Within rSCAN, a B dopant on a C site (site 1 of 2) in tetragonal Si4C3Ge (No. 121) (sublattice concentration 1/12) (remark: doubtful: it includes the strain energy of another functional's geometry) is found to have a substitution energy of 0.7 eV.